Compound & Space group & Case & Method & Remark & Mean atomic volume [Å³ per atom] \\
\hline
CoNi5 & P-62m & +2% biaxial strain in the (0001) plane & DFT-r2SCAN & - & 11 \\
Nb$_7$Ta$_3$ & C2/m, no. 12 & - & DFT-PBEsol & - & 18 \\
WTi2Al3 & Amm2 & - & PET-OMat-S (machine-learned potential) & - & 16 \\
CdPbS$_3$SeSn$_2$ & Cm, no. 8 & - & PET-OMat-S (machine-learned potential) & - & 26 \\
CdPb$_5$Se$_3$Te$_3$ & P3m1, no. 156 & - & GFN1-xTB (tight binding) & - & 28 \\
F$_3$In$_2$N$_3$Sc$_2$ & C2, no. 5 & - & PET-MAD-S 1.6+D3(BJ) (machine-learned potential) & - & 13 \\
MoSeTe & Cm, no. 8 & - & DFT (LDA) & - & 22 \\
CdCu$_3$Mg$_2$Y$_3$ & Amm2, no. 38 & (001) biaxial strain, ε = -1.5% & DFT-r2SCAN & - & 21 \\
SSe$_9$Zr$_5$ & P3m1, no. 156 & at 4.5 gigapascals & r2SCAN+rVV10 & - & 23 \\
In$_2$MgTe$_4$ & Ama2, no. 40 & - & DFT-PBEsol & - & 35 \\
Fe2Ni & Immm & - & DFT-r2SCAN & doubtful: it relaxed to a cell whose proportions differ from the given one's by over 8% & 12 \\
Al7N3As3Sb & Imm2 & - & DFT-PBEsol & - & 17 \\
Cu$_2$SY$_2$ & P$\bar{6}$m2, no. 187 & - & DFT-HSE06 & - & 21 \\
Hg$_3$MgS$_4$ & Amm2, no. 38 & - & DFT-HSE06 & - & 25 \\
CS$_2$ & P4$_2$/mnm, no. 136 & at 1.5 gigapascals & r2SCAN+D3(BJ) & - & 23 \\
CdCl$_{12}$Cs$_4$Sc$_2$ & R$\bar{3}$m, no. 166 & - & DFT-r2SCAN & - & 30 \\
AgCo$_2$Ni & P4/mmm, no. 123 & - & DFT-PBEsol & - & 12 \\
Nb$_{11}$Ti & Cmmm, no. 65 & - & PET-OMat-S (machine-learned potential) & - & 18 \\
Al$_6$Si$_5$ & R$\bar{3}$c, no. 167 & uniaxial strain ε = +1% along [0001] & DFT-PBEsol & - & 19 \\
ScLaRu2O6 & C2/m & - & DFT-PBEsol & - & 12 \\
I$_6$NbRb$_2$ & Fm$\bar{3}$m, no. 225 & - & AM05 & - & 42 \\
Cr$_2$MoN$_4$Ti & Pmm2, no. 25 & at 4.5 gigapascals & DFT-PBEsol & - & 9 \\
AlCu$_4$Zn & C2/m, no. 12 & - & DFT-HSE06 & - & 13 \\
B2 HfNi & - & - & DFT-PBEsol & - & 16 \\